Simulation summary

According to PBEsol ΔSCF on r2SCAN+rVV10 geometries, a surface Rh atom (bonded to 9 Rh, and to Al of the adsorbate; level with the adsorbate-free surface's top heavy atom) beside intact adsorbed AlMe3 on adsorbate-free Rh(111) (surface coverage 1.01 nm⁻²) (remark: its lab check passed, but had no case like this) has a Rh 3d5/2 core-level binding energy relative to EF (calibrated against one experimental peak) of 306.78 eV and a rhodium 3d5/2 core-electron binding energy shift (ΔCEBE) from the same level in the substrate of -0.43 eV.